Computed values

- ZnSe/ZnS0.125Se0.5Te0.375 on ZnSe(110): HSE06 with spin–orbit coupling conduction band lineup (ZnS0.125Se0.5Te0.375 measured from ZnSe) 0.267 eV, valence band lineup (ZnSe measured from ZnS0.125Se0.5Te0.375) -0.610 eV, calculated bandgap of ZnSe 2.32 eV, calculated bandgap of ZnS0.125Se0.5Te0.375 1.98 eV
- I-42d CuGaSe2(110) on Pm-3m TlCl(110): r2SCAN+rVV10 with HSE06 band edges valence band lineup (CuGaSe2 measured from TlCl) 1.67 eV, conduction band lineup (CuGaSe2 measured from TlCl) 0.773 eV
- Pd(111) bonded to Mg2SiO4(100): r2SCAN+rVV10 interfacial spacing d 2.11 Å
- film of CoTa on amorphous HfO2: r2SCAN with HSE06 band edges (remark: a learned potential made the glass; doubtful) p-SBH 3.97 eV
- ZnS(110) (F-43m)/TaON(100) (P21/c) junction: r2SCAN+rVV10 work of separation 0.341 J/m^2, shortest film–substrate distance 2.09 Å, interface dipole 0.372 eV
- AlF3(11-20) (R-3c)/CdSnAs2(110) (I-42d) junction: r2SCAN+rVV10 work of separation 0.508 J/m^2, shortest film–substrate distance 2.13 Å, interface dipole 2.03 eV
- Sn2S3(101) (Pnma)/Bi2O2Se(103) (I4/mmm) junction: r2SCAN+rVV10 work of separation 0.261 J/m^2, shortest film–substrate distance 3.19 Å, interface dipole 0.275 eV
- zinc-blende indium(III) phosphide (F-43m): HSE06 N_v*K* for holes (HSE06) 2.1, hole mass m_h along the lowest-mass direction with the HSE06 hybrid functional 0.54 m_0, largest principal hole effective mass (HSE06) 0.54 m_0, smallest HSE06 direct gap between the top two valence bands near the band edge 0.00 eV, assured hole complexity factor calculated with the HSE06 hybrid functional 2.1, assured hole density-of-states effective mass (HSE06) 0.88 m_0
- Mo5Si3(110) (I4/mcm)/Ba2ZnBi2(010) (Ibam) junction: r2SCAN+rVV10 shortest film–substrate distance 2.90 Å, interface dipole 1.86 eV
- Fm-3m Al(100) on P43212 Cu2S(101): r2SCAN+rVV10 shortest film–substrate distance 2.37 Å, interface dipole -0.715 eV
- film of Mo(110) (Im-3m) on Cu3TaS4(110) (P-43m): r2SCAN+rVV10 with HSE06 band edges (remark: this method failed a lab check: a barrier's change between two metals on one substrate) n-SBH 1.34 eV, p-SBH 1.51 eV
- InGaP2(001) (P-4m2) [zincblende (100)] covered by MgO(100) (Fm-3m), coincidence cell 2: r2SCAN+rVV10 with HSE06 band edges valence band lineup (MgO measured from InGaP2) -2.54 eV, conduction band lineup (MgO measured from InGaP2) 2.37 eV
- YAlO3(001) (Pnma)/Ho2O3(110) (Ia-3) junction: r2SCAN+rVV10 work of separation 2.20 J/m^2, shortest film–substrate distance 2.15 Å, interface dipole 2.03 eV
- MgSiN2(010) (Pna21) covered by Gd3GaO6(110) (Cmc21): r2SCAN+rVV10 with HSE06 band edges (remark: 4f levels left out) valence band lineup (Gd3GaO6 measured from MgSiN2) -0.774 eV, conduction band lineup (Gd3GaO6 measured from MgSiN2) -1.04 eV
- Zr2ZnIn3 (Cmmm): r²SCAN bulk elastic modulus 95 GPa
- film of CoSn on amorphous ZrO2: r²SCAN (remark: a learned potential made the glass; this method failed a lab check: effective work function on HfO₂) effective workfunction Φ_eff 4.30 eV
- film of Ir(111) (Fm-3m) on BiCuS2(001) (Pnma): r2SCAN+rVV10 with HSE06 band edges (remark: this method failed a lab check: a barrier's change between two metals on one substrate) n-SBH 0.356 eV, p-SBH 0.846 eV
- Mo0.5W0.5Te2/In2Se3-oct heterobilayer: r2SCAN+rVV10 (remark: unreliable, as it has next to no gap) interlayer adhesion energy 15.7 meV Å⁻², vdW gap width 3.63 Å, interface dipole -0.322 eV
- Nb(110) (Im-3m)/In2Si2O7(110) (C2/m) junction: r2SCAN+rVV10 (remark: this method failed a lab check: work of separation) work of separation 2.77 J/m^2
- TlBr(110) (Pm-3m)/CuGaSe2(101) (I-42d) junction, coincidence cell 2: r2SCAN+rVV10 work of separation 0.370 J/m^2, shortest film–substrate distance 2.43 Å, interface dipole -0.603 eV
- Ac(100) (Fm-3m)/ZnGa2Se4(100) (I-4) junction: r2SCAN+rVV10 (remark: this method failed a lab check: work of separation) work of separation 2.03 J/m^2
- PtSTe/InSe heterobilayer: r2SCAN+rVV10 interlayer adhesion energy 13.0 meV Å⁻², vdW gap width 3.70 Å, interface dipole -0.0589 eV
- ZrSe2(0001) (P-3m1) covered by RuSb2(010) (Pnnm): r2SCAN+rVV10 with HSE06 band edges valence band lineup (RuSb2 measured from ZrSe2) 0.169 eV, conduction band lineup (RuSb2 measured from ZrSe2) -0.155 eV
- junction between β-(Al0.625Ga0.375)2O3 and β-Al0.25In0.25Ga1.5O3 on β-Ga2O3(010): a dielectric-dependent hybrid with spin–orbit coupling conduction band lineup (β-Al0.25In0.25Ga1.5O3 measured from β-(Al0.625Ga0.375)2O3) -1.30 eV, calculated bandgap of β-(Al0.625Ga0.375)2O3 6.37 eV, calculated bandgap of β-Al0.25In0.25Ga1.5O3 5.02 eV